Simulation summary

formula  symmetry  experimental value  theory  remark  formation energy from the elements [eV atom⁻¹]
HfN8Si5  Pm  -  DFT-PBE  -  -1.0
Mo6TiPt  Pm-3  -  PET-OMAD-S (machine-learned potential)  -  -0.1
InGaTe2  R3m  -  r2SCAN+D3(BJ)  doubtful: it includes the strain energy of another functional's geometry  -0.4
Cr3Pt  P6_3/mmc  -  DFT-r2SCAN  doubtful: a missing or small moment may come from starting with too little spin, or none  0.2
GaIn2NAs2  I-4m2  -  PBE+D3(BJ)  -  0.0
Ge3Si2Sn  I-4m2  -  DFT-PBEsol  doubtful: it includes the strain energy of another functional's geometry  0.1
TiZr2NbSi4  Pmmm  -  DFT-r2SCAN  doubtful: it includes the strain energy of another functional's geometry  -0.5
Mg2S5SeZn4  P3m1  -  DFT-PBE  -  -1.0
RbO3Cl  P21/m  RbO3Cl (R3m): formation enthalpy -392.4 kJ/mol (298 K)  DFT-PBEsol  -  -0.9
Hf2ZrTiO8  P-42m  -  SevenNet-l3i5+D3(BJ) (machine-learned potential)  -  -3.4
C2CrTa  R-3m  -  AM05  doubtful: it includes the strain energy of another functional's geometry  -0.3
Mo3N4Zr  P2/m  -  DFT-PBE  -  -0.7
AsIn6P5  P3m1  -  PBEsol+D3  -  -0.2
LaO6Sr2Ti  Fm-3m  -  MACE-MPA-0 (machine-learned potential)  -  -2.9
Mo3STe7W  P3m1  -  rev-vdW-DF2  -  -0.3
Co2IrRu  P4/mmm  -  PET-OMat-S (machine-learned potential)  -  0.1
ReS8W3  P-6m2  -  PET-OMat-S (machine-learned potential)  doubtful: it includes the strain energy of another functional's geometry  -0.7
HfO8SnZr2  C222  -  MACE-MPA-0+D3(BJ) (machine-learned potential)  -  -3.1
In5NaS8  F-43m  -  DFT-PBEsol  -  -0.7
Ta3Nb2C5  C2/m  -  PET-OMAD-S (machine-learned potential)  -  -0.7
ReMo3S4Se4  Pm  -  vdW-DF-cx  doubtful: it includes the strain energy of another functional's geometry  -0.8
C6Si5Zr  R3  -  DFT-PBE  -  -0.2
PdNi3Ge2Si2  Pm  -  PET-OMat-S (machine-learned potential)  -  -0.4
Se2Ta3  Aem2  -  MACE-MPA-0 (machine-learned potential)  -  -0.5